Computed values

| crystal | system | method | remark | result |
|---|---|---|---|---|
| SiH2Cl2(ads) → SiHCl2(ads) + H(ads) on Mo3Si(110) (Si termination, I precoverage 5.9 nm⁻²) | A = 1.35 nm² | RPBE//rev-vdW-DF2 | an adsorbed state may be short-lived; the reactant is unbound in this method, so this means little | forward barrier Ea,fwd, referenced to the adsorbed reactant 2.02 eV |
| reaction MoCp(CO)2(NO)* → Mo(cyclo[CCHCHCHCH])(CO)2(NO)* + H* on Mo(321) precovered with 10.8 O per nm² | A = 1.67 nm² | optB88-vdW//rev-vdW-DF2 | the same calculation in rev-vdW-DF2 missed its lab check on clean surfaces' barriers; the barrier may be too high, as the path starts above the reactants' lowest state | forward barrier Ea,fwd, referenced to the adsorbed reactant 1.98 eV; TS energy vs. gas-phase reactant -1.02 eV; coverage-induced shift of the transition-state energy from its clean-surface value, both relative to the gas phase 3.73 eV |
| the reaction CH3CH2OH* → CH3CH2O* + H* on Ru(0001) precovered with 11.8 F per nm² | 1.02 nm² cell | RPBE//rev-vdW-DF2 | - | forward barrier Ea,fwd, referenced to the adsorbed reactant 2.13 eV; reverse barrier referenced to the products adsorbed separately 0.77 eV; TS energy vs. gas-phase reactant 1.56 eV; coverage-induced shift of the transition-state energy from its clean-surface value, both relative to the gas phase 0.73 eV |
| the reaction SiH2I2* → SiH2I* + I* on Co/Si-terminated CoSi(100) precovered with 4.3 PF3 per nm² | 1.17 nm² cell | r2SCAN+rVV10//rev-vdW-DF2 | the same calculation in rev-vdW-DF2 missed its lab check on clean surfaces' barriers; only an estimate, as no saddle converged; the slab's lower magnetic state isn't used | forward barrier Ea,fwd, referenced to the adsorbed reactant 1.02 eV; reverse barrier referenced to the products adsorbed separately 1.86 eV; TS energy vs. gas-phase reactant -0.03 eV |